Q: What does DFT (r2SCAN) give for a free-standing [110] nanowire (d = 0.47 nm) of NiSi2 in Fm-3m, no. 225 (Ni2Si3 per period, 5 atoms in total) (remark: magnetic here, unlike the bulk, perhaps spuriously; its moments gain little, and may vanish with more k-points)?
A: The DOS at EF is 0.542 states/(eV atom).

Task: estimate the PBEsol on rescaled r2SCAN geometries result for a free-standing 3.02 nm thick (111) film of W in Im-3m (33 atomic layers).
Answer: DOS at EF 0.443 states/(eV atom)

Task: estimate the LDA on PBEsol geometries result for anti-site disordering in TiSi2 in Cmcm, no. 63 (long-range order parameter S = 0.50, with 1 fully ordered and 0 fully disordered) (remark: the lattice partly rebuilt itself on relaxing; a cell changed shape, which a film might not allow).
Answer: DOS at EF 0.51 states/(eV atom) and excess energy per atom over the defect-free crystal 0.310 eV/atom

Task: estimate the PBEsol on rescaled r2SCAN geometries result for a free-standing 0.73 nm thick (111) film of Mo in Im-3m (8 atomic layers, with 5.8 F atoms/nm² adsorbed in an ordered layer on the top face).
Answer: DOS at EF per conductor atom 0.867 states/(eV atom)

Q: What does r2SCAN on PBEsol geometries give for randomly distributed Ni vacancies in NiSi in Pnma, no. 62 (Ni-site fraction 24%, overall site fraction 12.0/100) (remark: a cell changed shape, which a film might not allow)?
A: The DOS at EF is 0.28 states/(eV atom).

Task: estimate the r2SCAN on PBEsol geometries result for randomly placed S atoms on C sites in TaC in Fm-3m (2.9 per 100 lattice sites, or 6% of the C sites).
Answer: DOS at EF 0.31 states/(eV atom)

Q: What does PBEsol on rescaled r2SCAN geometries give for a freestanding (111) thin film (t = 0.78 nm) of AlIr in Pm-3m, no. 221 (9-layer slab, Al-terminated on both sides)?
A: The DOS at EF is 0.389 states/(eV atom).

Task: estimate the PBEsol on rescaled r2SCAN geometries result for a free-standing 0.76 nm thick (100) film of Rh in Fm-3m (4 atomic layers, with 6.9 O atoms/nm² adsorbed in an ordered layer on the top face).
Answer: DOS at EF per conductor atom 1.72 states/(eV atom)

Task: estimate the DFT (r2SCAN) result for a freestanding (110) thin film (t = 0.68 nm) of Ir in Fm-3m, no. 225 (5 atomic planes, ordered array of 9.5 F adatoms per nm² on the upper surface) (remark: magnetic here, unlike the bulk, perhaps spuriously; functionals differ widely on its moments).
Answer: DOS at EF per conductor atom 0.998 states/(eV atom)

Task: estimate the DFT (r2SCAN) result for a freestanding (111) thin film (t = 0.62 nm) of Cu in Fm-3m, no. 225 (3 atomic planes, ordered array of 9 F adatoms per nm² on the upper surface).
Answer: DOS at EF per conductor atom 0.289 states/(eV atom)

Q: What does DFT-PBEsol give for randomly placed Al atoms on Sc sites in Al3Sc in Pm-3m (5.8 per 100 lattice sites, or 23% of the Sc sites)?
A: The DOS at EF is 0.40 states/(eV atom).

Task: estimate the DFT (r2SCAN) result for a free-standing 1.29 nm diameter [100] nanowire of NiAl in Pm-3m (32 atoms per repeat, as Al16Ni16).
Answer: DOS at EF 0.475 states/(eV atom)

Task: estimate the PBEsol on rescaled r2SCAN geometries result for a free-standing 0.57 nm diameter [111] nanowire of RhAl in Pm-3m (10 atoms per repeat, as Al5Rh5).
Answer: N(EF) (with broadening, EF within the gap) 0.442 states/(eV atom)

Q: What does PBEsol + non-self-consistent spin-orbit coupling on rescaled r2SCAN geometries give for a free-standing 0.77 nm diameter [001] nanowire of MoSi2 in I4/mmm (27 atoms per repeat, as Mo9Si18)?
A: The DOS at EF is 0.518 states/(eV atom).

Task: estimate the PBEsol + non-self-consistent spin-orbit coupling on rescaled r2SCAN geometries result for a free-standing 1.77 nm thick (111) film of RuSi in Pm-3m (21 atomic layers, both faces Si-terminated).
Answer: DOS at EF 0.172 states/(eV atom)

Q: What does LDA on PBEsol geometries give for Ta30Al45N25 with an amorphous structure (formed by rapid cooling of the melt) (remark: a learned potential made the glass)?
A: The density of states at the Fermi energy N(EF) is 0.37 states/(eV atom).

Task: estimate the DFT (r2SCAN) result for a freestanding (11-20) thin film (t = 0.65 nm) of MoP in P-6m2, no. 187 (number of atomic layers N = 4).
Answer: DOS at EF 0.580 states/(eV atom)

Q: What does LDA on PBEsol geometries give for randomly distributed C interstitials in WSi2 in I4/mmm, no. 139 (defect-to-lattice-site ratio 5.8:100) (remark: the interstitials may not be on their most stable site)?
A: The DOS at EF is 0.16 states/(eV atom).

Q: What does PBEsol on rescaled r2SCAN geometries give for a free-standing 0.46 nm diameter [100] nanowire of Mo2N in I41/amd (6 atoms per repeat, as Mo4N2) (remark: run without spin, though it may be magnetic)?
A: The DOS at EF is 1.20 states/(eV atom).

Q: What does RPBE on rescaled r2SCAN geometries give for a freestanding (100) thin film (t = 0.71 nm) of CoSi2 in Fm-3m, no. 225 (5 atomic layers, Si-terminated on both sides, ordered H adlayer of 7.1 atoms/nm² on the top surface)?
A: The DOS at EF per conductor atom is 0.347 states/(eV atom).

Task: estimate the PBEsol on rescaled r2SCAN geometries result for a freestanding (11-20) thin film (t = 0.41 nm) of Ru in P6_3/mmc, no. 194 (number of atomic layers N = 3) (remark: functionals differ widely on its moments).
Answer: DOS at EF 1.23 states/(eV atom)

Q: What does RPBE on rescaled r2SCAN geometries give for a freestanding (100) thin film (t = 0.69 nm) of NbAs in I4_1md, no. 109 (4 atomic planes, ordered array of 2.4 H adatoms per nm² on the upper surface) (remark: a slightly lower magnetic state may exist)?
A: The DOS at EF per conductor atom is 0.739 states/(eV atom).

Q: What does RPBE on rescaled r2SCAN geometries give for a freestanding (111) thin film (t = 4.05 nm) of Au in Fm-3m, no. 225 (number of atomic layers N = 17)?
A: The DOS at EF is 0.302 states/(eV atom).

Task: estimate the PBEsol + non-self-consistent spin-orbit coupling on rescaled r2SCAN geometries result for a free-standing 1.88 nm thick (0001) film of TaN in P-6m2 (13 atomic layers, both faces Ta-terminated) (remark: functionals differ widely on its moments).
Answer: DOS at EF 0.245 states/(eV atom)